Calculated properties

- ordered Sr0.5Ca0.5Pd2In in P-6m2, point defect Ca_Sr⁰, 32-atom simulation cell: r²SCAN average outward breathing displacement of the defect's nearest neighbours -0.043 Å, max. displacement of host atoms 0.160 Å
- Au2CuSn3 in C2/m, (100) face, 6.5 Å thick film: HSE computed band gap 0.00 eV
- ScIn5N6 in P3m1, point defect V_In⁰ (site 4 of 5), 36-atom host supercell, chemical potentials taken from the elemental phases: MACE-MPA-0 (machine-learned potential) formation energy 4.29 eV
- SrNiCuGa in R3m, Ca substituting for Sr, 1 in 8: r2SCAN+rVV10 average DOS within approximately ±0.4 eV of the Fermi level 0.501 states/eV per atom
- ZrPtGa2 in Pnma, (001) surface, 14.8 Å film: HSE12 (remark: doubtful: it includes the strain energy of another functional's geometry) surface energy σ 2.09 J/m^2
- Ba2RuAlO6 in Fm-3m: HSE (remark: not the ground state) E_form -2.33 eV per atom
- Ti9InGa2N3 in P-3m1: r²SCAN E_form -1.04 eV per atom
- HfTi2Si3 in C2: LAK (remark: doubtful: it includes the strain energy of another functional's geometry) mixing energy relative to TiSi and HfSi in the Cmcm structure 21.93 meV atom⁻¹
- Hf2ZrSnSe8 in P3m1: mBEEF computed widest gap in the density of states around E_F 0.795 eV, computed occupied-unoccupied gap 0.795 eV
- Ag3Ga2 in R-3: GGA-PBEsol V/N 17.1 Å³/atom
- Ti3Nb3Rh4Cu4Al2 in Fmm2: PET-OMAD-S (machine-learned potential) bulk modulus B 162 GPa
- CsCuCdSe2 in C2/m: r²SCAN lattice parameter a 6.685 Å, b-axis length 14.69 Å, c lattice constant 6.118 Å
- TaIrZn2 in I-4m2, (100) face, 8.3 Å thick film: r²SCAN mean nearest-neighbour (NN) spacing 2.584 Å, slab thickness between the outermost nuclei 6.582 Å, shortest nearest-neighbor distance 2.525 Å
- Si8C7Ge in F-43m, point defect B_C (site 2 of 2), 1-in-28 replacement: r²SCAN substitution energy E_sub 0.98 eV
- La6Pd9Au3Si2Sb10 in C222, near pair: mBEEF (remark: doubtful: it includes the strain energy of another functional's geometry) energy of the pair relative to the two isolated defects -0.326 eV
- LaLuAl2O6 in P4/mmm: HSE V/N 10.3 Å³/atom
- Ti2TaAlC2 in P-3m1, point defect Si_C (next to 3 Ta and 3 Ti), 1-in-16 replacement: r²SCAN substitution energy E_sub 4.20 eV
- MgAgBi, slab cut parallel to the (110) plane, approx. thickness 12 Å, Hg instead of the outermost Ag: optB88-vdW average DOS within approximately ±0.2 eV of the Fermi level 0.432 states/eV per atom
- ZrPdAg in P63/mmc, (11-20) surface, 9.4 Å film: HSE computed band gap 0.00 eV
- Nb8Mn in I4/mmm, (100) face, 9.7 Å thick film: GGA-PBEsol workfunction 3.79 eV
- ordered Zr0.5Ti0.5SiSe in P4mm, point defect Si_Se⁰ (4-fold site), 24-atom simulation cell: BEEF-vdW computed occupied-unoccupied gap 0.000 eV
- V3CrMn in Cmcm: PET-OMat-S (machine-learned potential) polycrystalline shear modulus in the Voigt-Reuss-Hill approximation 73.78 GPa, isotropic Young's modulus in the Voigt–Reuss–Hill (VRH) scheme 198.5 GPa, Poisson's ratio (Hill) 0.345, longitudinal sound speed in the polycrystalline material 6.684 km/s, v_t (polycrystal) 3.248 km/s, Debye temperature derived from elastic moduli 470.3 K
- Mg5VO6 in C2/m, (010) face, 4.5 Å thick film: mBEEF (remark: doubtful: it includes the strain energy of another functional's geometry) surface energy σ 2.27 J/m^2
- Zr2AuGe2 in P4/mbm: OFR2 average DOS within approximately ±0.4 eV of the Fermi level 0.418 states/eV per atom